Computed values

orthorhombic MgPb4S4Se (Imm2, no. 44) by hybrid DFT (HSE06) => theoretical band gap Eg 0.9 eV
Mn2Ag2AlS6, (010)-oriented slab, ca. 10 Å thick, in the ordered crystal's own setting, outermost S sites occupied by Se by DFT-PBEsol (remark: doubtful: the gap is so narrow that the bands may be crossed or inverted) => theoretical band gap Eg 0.1 eV
tetragonal RaMnSbF (P4/nmm, no. 129), (101) facet, 8.2 Å thick by HSE03 (remark: not the ground state) => theoretical band gap Eg 0.0 eV
tetragonal PdCu2 (I4/mmm, no. 139), (001) facet, 17.8 Å thick by vdW-DF-cx => theoretical band gap Eg 0.0 eV
rhombohedral CoPtCu12 (R-3, no. 148) by DFT (r2SCAN) (remark: not the ground state) => theoretical band gap Eg 0.0 eV
tetragonal Ti2Cr (I4/mmm, no. 139), (101) facet, 5.8 Å thick by hybrid DFT (HSE06) => theoretical band gap Eg 0.0 eV
orthorhombic Ru3CuAl8 (Immm, no. 71), (010) facet, 12.5 Å thick by DFT-PBEsol => theoretical band gap Eg 0.0 eV
orthorhombic silver thioarsenate (Ag3AsS4) (Pmn21, no. 31), (100) facet, 3.9 Å thick by HISS => theoretical band gap Eg 3.2 eV
BaAg2Al, (11-20) film, about 11 Å thick (on the ordered crystal's own axes), with Cu for the outermost Ag by hybrid DFT (HSE06) => theoretical band gap Eg 0.0 eV
HfCrFeAl (F-43m), (110) surface, 4.3 Å film by mBEEF => theoretical band gap Eg 0.0 eV
orthorhombic TaNb2Mo3 (Pmma, no. 51) by DFT (r2SCAN) => theoretical band gap Eg 0.0 eV
orthorhombic ZrRuIn (Cmcm, no. 63), (110) facet, 8.1 Å thick by DFT-PBEsol => theoretical band gap Eg 0.0 eV
rhombohedral palladium (Pd) (R-3m, no. 166) by DFT (r2SCAN) => theoretical band gap Eg 0.0 eV; vs observed: Pd (Fm-3m): band gap 0 eV (a metal, no gap)
trigonal CoPdNi2 (P3m1, no. 156), (11-20) facet, 5.1 Å thick by hybrid DFT (HSE06) => theoretical band gap Eg 0.0 eV
rutile vanadium dioxide (P42/mnm, no. 136), (001) facet, 4.2 Å thick by DFT-PBEsol => theoretical band gap Eg 0.0 eV; vs observed: bulk VO2 (monoclinic): band gap 0.6 eV (semiconducting phase, approximate value)
Au3Sn2Sb, (110)-oriented slab, ca. 13 Å thick, in the ordered crystal's own setting, outermost Sn sites occupied by Ge by DFT (r2SCAN) => theoretical band gap Eg 0.0 eV